Calculated properties

## Bi2MgPd9 [P4/mmm]
DFT-r2SCAN results
ε_2 at 3 eV excluding the intraband (Drude) term: 12
ε_2 at 5 eV excluding the intraband (Drude) term: 6.0

## GeSi3Ti2 [C2221]
DFT-r2SCAN results
ε_2 at 3 eV excluding the intraband (Drude) term: 19
ε_2 at 5 eV excluding the intraband (Drude) term: 20

## Y2IrSn [P21/m]
DFT-r2SCAN results
ε_2 at 0.5 eV excluding the intraband (Drude) term: 46
ε_2 at 0.75 eV excluding the intraband (Drude) term: 41
ε_2 at 1 eV excluding the intraband (Drude) term: 37
ε_2 at 1.25 eV excluding the intraband (Drude) term: 33
ε_2 at 1.5 eV excluding the intraband (Drude) term: 24
ε_2 at 2 eV excluding the intraband (Drude) term: 15

## AgMgZn2 [Pmmn]
DFT-r2SCAN results
ε_2 at 3 eV excluding the intraband (Drude) term: 9.5
ε_2 at 5 eV excluding the intraband (Drude) term: 1.9